compound; symmetry; theory; result
TiNa₅Cl₈; Cmmm, no. 65; r²SCAN+U+rVV10; magnetisation 0.035 T
Gd₄CeN₅; I4/m, no. 87; DFT (r2SCAN); "magnetisation 2.15 T; spin polarisation at Fermi level 73 %"
Mn₅Nb₄Zr; P4/mmm, no. 123; DFT (r2SCAN); "magnetisation 0.35 T; spin polarisation at Fermi level -9 %"
Cr3FeAs4; P2/m; DFT (r2SCAN); "magnetisation 0.57 T; spin polarisation at Fermi level 28 %"